Calculated properties

Cs2SnCl3Br (I4mm), (100) surface, 11.0 Å film | r²SCAN | electron affinity 2.22 eV
Mn3Fe3Ge2 (P-6m2), Al-on-Ge substitution (Al_Ge) (site 1 of 2), 1 out of 6 | HSE (remark: doubtful: the cells may be in different spin or electronic states, so their differences needn't come from the stated change) | density of states within about 0.4 eV of the Fermi level 0.324 states/eV per atom | spin polarisation near the Fermi level -22.08 % | net spin moment of the cell 60.65 μB | largest spin moment on one atom 3.904 μB